Computed values

GGA-PBEsol gives a selenium dopant on a copper site (Se_Cu) in delafossite LaCuO2 (R-3m) (1 in 8) a calculated widest DOS gap near the Fermi level EF of 2.154 eV and a calculated occupied-unoccupied gap of 0.000 eV.
HSE gives MgCN2 (R-3m) a calculated widest DOS gap near the Fermi level EF of 5.055 eV and a calculated occupied-unoccupied gap of 5.055 eV.